DFT results

Crystal & Space group & System & Functional & Remark & Result \\
\hline
Te₂Se & - & two-dimensional structure, bilayer, one layer rotated by 180°, Te directly above Se & HSE06+D3 & - & calculated minimum direct band gap 0.891 eV; binding energy per unit area between the two layers 0.160 J m⁻² \\
tetragonal PtPdV₆ & P-4m2 & periodic 2/2 multilayer & PBEsol & - & average volume per atom 13.4 Å³ per atom \\
monoclinic ordered Cs₀.₅K₀.₅AuCl₄ & C2 & periodic 1/1 multilayer & PBEsol & doubtful & hole effective mass m_h* harmonically averaged over directions 3.384 m₀ \\
hexagonal In₃OsHf₂ & P6₃/mmc & - & optB88-vdW & - & electronic density of states near the Fermi level (within about 0.4 eV) 0.675 states/eV per atom \\
rhombohedral VSiO₂ & R-3m & - & PBEsol+DMFT & - & max. long-lived d moment (PM state) 0.778 μB; largest instantaneous d-shell magnetic moment 1.880 μB; quasiparticle mass enhancement 1.959 \\
orthorhombic Ni₃PtCo₂ & Amm2 & - & r2SCAN & - & electronic density of states near the Fermi level (within about 0.4 eV) 1.039 states/eV per atom; electron spin polarization in an energy window around E_F -71.98 %; largest atomic spin magnetic moment 1.997 μB \\
monoclinic ordered Na₀.₅Li₀.₅TiS₂ & P2₁/m & periodic 2/2 multilayer & BLYP & doubtful: it includes the strain energy of another functional's geometry & E_form -1.50 eV/atom \\
tetragonal Al₂InGd & P4/mmm & - & PBEsol & - & electronic density of states near the Fermi level (within about 0.4 eV) 0.458 states/eV per atom; electron spin polarization in an energy window around E_F -28.22 %; modulus of rigidity (Hill average) 53.05 GPa; Young's modulus (Voigt–Reuss–Hill average) 127.8 GPa; elastic constant C11 142.4 GPa; elastic constant C12 41.05 GPa \\